Calculated properties

r²SCAN gives Al2Ta3Si2S12 (P-62m) a bulk modulus K of 36 GPa.
r²SCAN predicts that RuSbAs (No. 31) has a bulk modulus K of 142 GPa.
r2SCAN, harmonic predicts that AlGa2InO6 (No. 11) has a r2SCAN frequency of the lowest optical mode at Γ (negative values denote imaginary frequencies) of 62 cm-1, a highest Γ-point phonon frequency without LO-TO splitting (r2SCAN) of 858 cm-1, an ω_min at cell-doubling q-points (r2SCAN, negative if imaginary) of 37 cm-1, a largest imaginary phonon frequency (r2SCAN, given as negative, 0 if none) of 0 cm-1, a r²SCAN maximum phonon frequency ω_max of 873 cm-1 and an average phonon frequency ⟨ω⟩ calculated with r2SCAN of 399 cm-1.
r²SCAN gives the BeBiB3O7 (010) surface (No. 7) an ionisation energy of 6.88 eV.
r²SCAN gives the (103) surface of defect chalcopyrite HgGa2S4 (I-4) a surface energy σ of 0.54 J m⁻².
r²SCAN predicts that AlMn4Si3N8 (No. 1) has a largest atom-resolved magnetic moment of 3.69 μB, a magnetization of 0.00 T, an absolute value of the spin polarization at EF of 6 % and a FM stabilisation energy against the most favourable competing order of -206 meV per magnetic atom.
HSE gives ordered BeSe0.5S0.5 (No. 160) a computed smallest valence-to-conduction band separation at the same k-point of 4.75 eV, a density ρ of 3.42 g/cc and an E_compound − E_competing phases of 19 meV per atom.
r2SCAN+rVV10 predicts that Mo2N3 (P63/mmc) has a volume of 9.7 Å³ per atom.
r²SCAN gives Hf5Sc2CsN8 (No. 166) a bulk modulus K of 185 GPa.
r²SCAN predicts that Ba2PbHf2O7 (P4/nmm) has a magnetic moment per atom of 0.00 μ_B/atom.
HSE predicts that NbNaK2F6 (No. 87) has a computed band gap of 2.34 eV.
r2SCAN+rVV10 gives Bi7Te8Se2Cl2 (No. 166) a computed band gap of 0.00 eV.